- β-gallium sesquioxide, point defect N_i, charge +3, atom: Ga with 5 O at 1.89 to 2.04 Å, 4.1 Å from the defect: HSE06 ΔSCF on r2SCAN geometries (remark: such values missed their lab check, which had only other elements; metastable, as the same atoms form a lower defect) ΔEB(Ga 2p) relative to the same site in the perfect lattice 1.32 eV, Ga 2p core-level shift with respect to the site-averaged pristine bulk value 1.28 eV
- breakup of surface-bound RhCl(PF3) into adsorbed RhCl and PF3 fragments on the (111) face of rhodium already carrying 2.0 CN per square nanometer, 1.01 nm² surface supercell: r2SCAN+rVV10//rev-vdW-DF2 (remark: the same calculation in rev-vdW-DF2 missed its lab check on clean surfaces' barriers; the barrier may be too high, as the path starts above the reactants' lowest state; the slab's lower magnetic state isn't used) reaction barrier measured from the adsorbed reactant 1.11 eV, reverse barrier height, Eb,rev, from products at infinite separation on the surface 1.47 eV, TS energy shift, covered minus clean surface, gas-referenced 0.19 eV
- Sn-alloyed CaTiO3 perovskite with 2 Sn on the Ti sublattice per 8 formula units, one quasirandom arrangement, vanishing stress tensor, sp. gr. P21, pseudocubic directions labeled so that a ≤ b ≤ c: PBEsol (remark: not checked against measurements; includes local shifts around the defects) mean Ti polar displacement along the a axis 0.007 Å, avg. Ti polar shift ∥ b 0.000 Å, mean polar off-centring of titanium along the c axis 0.000 Å, ionic polarization calculated from formal charges 0.3 μC cm⁻²
- H interstitial in an Ru(0001)-electroded amorphous Al2O3 stack, electrode side of interface 1, 3.1 Å from the interface, 10.5×10¹³ /cm²: PBEsol (remark: one site in one model) net Bader charge of the H atom -0.19 e
- elementary step CH3C(C)CH2* + * → CH3CC* + CH2* on Al-terminated Al3Ta(110): rev-vdW-DF2 (remark: this method missed its lab check) reaction barrier measured from the adsorbed reactant 1.23 eV
- fluorinated (110)-oriented rutile SnO2 with a surface fluorine concentration of 9.3 atoms nm⁻², reaction SnCl3* + F* + HCl(g) → SnCl4* + HF(g) at a top Sn atom (originally bonded to 5 O and 1 F), surface unit cell of 1.29 nm²: RPBE//r2SCAN+rVV10 (remark: not checked against measurements; a state may be metastable; sensitive to the slab's thickness; the last uptake includes an O atom's return to its site) ligand-uptake reaction energy 0.59 eV
- Hf0.5Zr0.5O2 (polar orthorhombic Pca2₁) doped with Be on 3.12% of the cation sublattice and charge-balanced by vacancies on 1.56% of O sites, zero external stress, single Zr16Hf15BeO63 SQS cell, concerted ferroelectric switching by O migration across the cation layers via Pbcm: r2SCAN (remark: the same calculation in r2SCAN+rVV10 missed its lab check; real films switch at far lower fields) intrinsic coercive field for forward switching, from the steepest slope of the energy path 15.3 MV/cm, intrinsic coercive field for backward switching, from the steepest slope of the energy path 15.3 MV/cm
- AlCl(OH2) + Cl⁺ + 2e⁻ channel in the electron ionization of gas-phase AlCl2(OH2): PBE0-D3(BJ)//ωB97X-D3(BJ) (remark: not checked against measurements) minimum energy thermochemically required for the reaction at 0 K 16.57 eV
- PFBr + F⁺ + 2e⁻ channel in the electron ionization of gas-phase PF2Br: PBE0-D3(BJ)//ωB97X-D3(BJ) (remark: not checked against measurements) minimum energy thermochemically required for the reaction at 0 K 22.49 eV
- otherwise H-covered Si(110), reaction Si2Cl6(g) → Si2Cl5* + Cl* (dissociative adsorption) at two bonded surface atoms (bare Si and bare Si), 1.25 nm² cell: r2SCAN+rVV10 length of the new Si-Si bond in the product 2.42 Å, new Cl-Si bond length in the product 2.08 Å
- F on O's site in amorphous In-Zn oxide (In:Zn = 5:1), at an O site originally bonded to In at 2.06 Å, In at 2.13 Å, In at 2.24 Å: r2SCAN (remark: a learned potential made the glass; not checked against measurements; one site in one model) reaction energy ΔE for V_O (charge 0) + ½F2 → filled site (charge +1) with EF at the conduction band minimum (negative if favourable) -5.24 eV
- wurtzite-structure ZnO with 25% of its cation sites occupied by Be, 0 GPa, Zn36Be12O48 quasirandom supercell, single configuration: LDA (remark: not checked against measurements) lattice constant a 3.054 Å, cell parameter c 4.937 Å
- O interstitial in amorphous Ga-Zn-O (Ga:Zn = 1:2), Fermi energy at the conduction band edge, ½O2 reference, site relaxing to an O–O peroxide dimer in the 0 charge state, with Ga at 1.90 Å and Zn at 2.08 Å on one end, two Zn at 1.92 and 1.98 Å on the other: HSE06 (relaxed in HSE06) (remark: a learned potential made the glass; not checked against measurements, and a related check on crystals missed; one site in one model) E^f (q = 0) 0.40 eV, E^f (q = -2) -1.74 eV
- bare TiN(100), reaction Ru(PhEt)(Et-chd) → Ru(PhEt)* + Et-chd* (Ru(PhEt)(Et-chd) = (1-ethyl-1,4-cyclohexadiene)(ethylbenzene)ruthenium) at a full inhibitor layer of butylphosphonic acid (bound by BuPO3H2 → PC4H10O3* + ½ H2; 5.6 per nm²), 1.78 nm² cell, gas at 10 Pa: transition-state theory on optB88-vdW//r2SCAN+rVV10 (remark: not checked against measurements; a structure isn't fully relaxed; a surface atom is drawn up, over an unknown barrier; from a constrained structure, not a true saddle; its electronic state is in doubt; with estimated vibrations) log10(k/s⁻¹) from the adsorbed state at 250 °C -91.2
- TaF5 adsorbed on OH-terminated amorphous SiO2 (4.1 OH nm⁻²), molecularly adsorbed at 0.69 per nm²: r2SCAN+rVV10 (remark: one small patch, and a learned potential made the glass; the surface is metastable, as it has a lower form) deformation energy of the surface 0.35 eV, energy cost of distorting the adsorbate from its free geometry to its adsorbed geometry 0.51 eV, adsorbate-slab interaction energy, excluding deformation energies -2.28 eV, E_ads,nl (nonlocal dispersion part of the adsorption energy) -0.20 eV, adsorption ΔZPE 0.02 eV, highest normal-mode wavenumber of the adsorbate in the harmonic approximation 753 cm-1
- non-crystalline Al2O3 carrying 7.2 OH per nm² of surface, I atom (no bond to the surface; accepting 3 H bonds from O) of reacted HI (split into I (with no bond to the surface) and H (on O)), adsorbate coverage of 0.90 per nm²: r2SCAN ΔSCF on r2SCAN+rVV10 geometries (remark: its lab check passed, but had no case like this; one small patch, and a learned potential made the glass; the surface is metastable, as it has a lower form; other products may be lower) I 3d5/2 XPS peak position on a binding-energy scale zeroed at the adsorbate-free surface's vacuum level and calibrated with one measured line 624.00 eV
- amorphous In-Ga-O with In:Ga = 3:1, O atom (neighbours Ga at 1.85 Å (which has 5 O), Ga at 1.92 Å (5 O), In at 2.19 Å (6 O)), defect-free quenched configuration #4, spectral broadening 1 eV, measured ZnO peak used as the energy calibration standard: r2SCAN with a full core hole (remark: not checked against measurements; a learned potential made the glass) cross section at the 1st of 3 maxima in the O K-edge NEXAFS spectrum 1.17 Mb, maximum cross-section σ_max of O K-edge absorption peak 2 of 3 0.79 Mb, σ_abs at the 3rd of 3 O K-edge peaks 0.48 Mb
- HfO2 (polar orthorhombic Pca2₁) doped with Al on 6.25% of the cation sublattice and charge-balanced by vacancies on 1.56% of O sites, εxx = εyy = +3% referred to the polar phase's (111) plane, this phase's own lowest-energy orientation, one SQS realization, Hf30Al2O63: r2SCAN (remark: not checked against measurements; the best-oriented polar phase is strongly distorted) energy relative to the monoclinic film 50.1 meV per formula unit
- self-trapped holes (a peroxide at charge +2) in amorphous In-Ga-Zn oxide (In:Ga:Zn = 1:1:2), on atoms within a few Å of an O site at the top of the valence band, originally bonded to Ga at 1.82 Å, Zn at 1.90 Å, Zn at 2.03 Å, Zn at 2.22 Å, Fermi level at the conduction band minimum, against the perfect film: r2SCAN (remark: a learned potential made the glass; not checked against measurements, and a related check on crystals missed; one site in one model; the holes would rather be in the valence band) E^f (q = +2) 3.17 eV
- amorphous Si4O5N2, reaction Si-N + NH3 → Si-NH2 + H-N of one molecule with one Si-N bond, at one 1.71 Å bond picked as typical, with the attacked Si bonded to 1 O and 3 N, and the leaving N to 3 Si at angles of 113° and 119° to the bond: PBE0-D3(BJ) on r2SCAN+rVV10 geometries (remark: a learned potential made the glass) computed band gap at Γ of the host cell before the molecule is added 6.73 eV, computed Eg (supercell, Γ, pre-reaction complex) 6.51 eV
- aqueous cleavage of the Zn-O bond of Zn(OH)(H2O)2-OIn(OH)2(H2O) (a cluster model of an oxide of In, Ga, Zn or Sn, such as IGZO or ITO) by acid hydrolysis with H3O⁺, reactants plus 3 explicit H2O, etchant conc. 1 M, hydrolysis route: LC-ωPBE-D3(BJ)/SMD//B3LYP-D4 (remark: this method missed its lab check; the metal has fewer neighbors than in many solids, so may react far more easily than its film; the metal may hold too few waters; ωB97M-V's barriers on metals are below measured ones; forms with a further bridge, which can be much lower, were left out) Gibbs free energy barrier at 25 °C (largest rise from the reactants or any preceding minimum) 29.6 kJ/mol, common logarithm of the transition-state theory (TST) rate per bond per second in 1 molar etchant at 25 °C 7.6
- the gas-phase dissociation SnMe2⁺ → SnMe + CH3⁺: ωB97M-V//ωB97X-D3(BJ) (remark: not checked against measurements) dissociation energy at 0 K 4.44 eV
- 4H-SiC (P63mc), Mg on Si's site next to interstitial H, 4H polytype, charge +1, spin 1, on the quasi-cubic site of Si, about Cs symmetry, nucleus: C with 3 Si at 1.85 to 1.87 Å and 1 Mg at 2.13 Å, with the most spin, mean of 2 alike: r2SCAN on HSE06 geometries Voronoi atomic spin population ρ 0.383 electrons
- orthorhombic disilicon dinitride oxide (Si2ON2) (Cmc2_1), point defect W_Si: G0W0@r2SCAN + r2SCAN relaxation energies (remark: spin-orbit coupling matters here, and is left out; less sure for a partly filled d or f shell; the host's gap may be too narrow; not converged with the cell's size; not checked against measurements) ε(+2/+1) − Ev 2.03 eV
- gaseous Hf(MeCp)2, name: bis(methylcyclopentadienyl)hafnium: ωB97M-V//ωB97X-D3(BJ) (remark: a ground state's spin is unsure) ΔE_relax (cation, neutral geometry → cation geometry) -0.21 eV
- hydroxylated hexagonal La2O3(0001), with 10.0 OH per nm², C atom (in C2H5S; bonded to 2 H, C and S) of the adsorbed product of the step OH* + EtSH → SEt* + H2O, coverage 0.83 per nm²: r2SCAN on r2SCAN+rVV10 geometries (remark: one of several forms of this termination; the surface is metastable, as it has a lower form; the product may have lower forms) ground-state q_Bader(C) -0.01 e
- dissociative attachment of a free electron to IrOCl2 (gas phase, products IrOCl⁻ and Cl): r2SCAN-D4//ωB97X-D3(BJ) (remark: not checked against measurements; a ground state's spin is unsure) minimum energy thermochemically required for the reaction at 0 K 0.69 eV
- the reaction Ti(N(CH3)2)3(Cp)* → Ti(cyclo[CCHCHCHCH])(N(CH3)2)3* + H* on Si-terminated C54-TiSi2(111): RPBE//rev-vdW-DF2 (remark: this method puts whole depositions too far uphill; the surface itself rearranges) reaction energy E_rxn, non-interacting separate adsorbates 0.40 eV
- the gas-phase dissociative electron attachment e⁻ + BFBr → BF + Br⁻: ωB97M-V//ωB97X-D3(BJ) (remark: not checked against measurements) minimum energy thermochemically required for the reaction at 0 K -1.33 eV
- NiAl (Pm-3m), W on Ni's site: PBEsol on r2SCAN geometries (remark: not checked against measurements) heat of solution of tungsten (references: bulk W and bulk Ni) 2.69 eV
- wurtzite-type AlN with zinc substituted on 4.17% and tantalum on 2.08% of the cation sites, stress-free, single Al45Zn2TaN48 special quasirandom structure, collective polarization reversal through the hexagonal-BN-like intermediate: r2SCAN+rVV10 (remark: not checked against measurements) energy barrier to polarisation reversal, ΔEb 212.8 meV per formula unit, energy of the switched state referenced to the as-built state, dopants staying on the same sites 1.6 meV per formula unit, spontaneous polarization Ps (half the switched charge along c) 133.4 μC cm⁻²
- P at the Σ5 (001) twist boundary in face-centred cubic Cu, A = 0.64 nm² per solute: PBEsol (remark: only its sign in r2SCAN was checked against measurements) ΔW_sep per solute atom (Rice-Wang), as-cleaved solute site, negative for embrittlement -0.38 eV